[DFT-PBEsol] La₂Pt₃Si in No. 25: calculated bandgap energy = 0.00 eV
[DFT-PBEsol] NbMo₃CN in No. 44: ΔE_f = -0.43 eV per atom
[SCAN] Sc₃Rh₂ in No. 164, at the lattice parameters of Sc₃Pt₂: electronic DOS in a window of about ±0.2 eV centered on the Fermi energy = 0.759 states/eV per atom
[DFT-HSE06] ZrTa₂AlC₂ in No. 186: calculated bandgap energy = 0.00 eV
[r2SCAN+SOC] PbGe₂ in No. 141, at the lattice parameters of SnGe₂: electronic DOS in a window of about ±0.2 eV centered on the Fermi energy = 0.098 states/eV per atom
[DFT-r2SCAN] Lu₃ScZn₂In₂ in No. 107: theoretical density = 8.769 g/cm³, nearest-neighbor distance averaged over all atoms = 3.005 Å, a-axis lattice constant = 4.960 Å, c-axis lattice parameter = 14.32 Å, average distance d_avg from Sc to the 13 nearest atoms = 3.199 Å, average distance d_avg from Lu to the 13 nearest atoms = 3.222 Å
[PET-OMat-S+D3(BJ) (machine-learned potential)] ZnThN₂ in No. 59: Hill shear modulus = 44.68 GPa, aggregate Young's modulus Y (VRH) = 117.4 GPa, highest zone-center phonon frequency of the computed cell = 585.6 cm^-1, Poisson's ratio (Voigt–Reuss–Hill average) = 0.314, longitudinal wave velocity of the polycrystalline aggregate = 4.321 km/s, transverse elastic wave velocity in the polycrystal = 2.252 km/s
[DFT-PBEsol] La₃AlO in No. 221: Poisson's ratio (Voigt–Reuss–Hill average) = 0.265, longitudinal wave velocity of the polycrystalline aggregate = 4.549 km/s, transverse elastic wave velocity in the polycrystal = 2.574 km/s, Θ_D (elastic) = 293.1 K